vdW-DF-C09 gives HfVN2 (Pmmn) a volume of 10.0 Å³ per atom. PET-MAD-S 1.6 (machine-learned potential) gives Na2NbNO6 (R32) a volume of 14.2 Å³ per atom. SevenNet-l3i5 (machine-learned potential) predicts that Mg4SeTe3 (P3m1) (+0.5% biaxial strain in the (0001) plane) has a volume of 32.7 Å³ per atom. rSCAN gives HfTaN2 (P-6m2) (at 2 GPa) a volume of 10.9 Å³ per atom.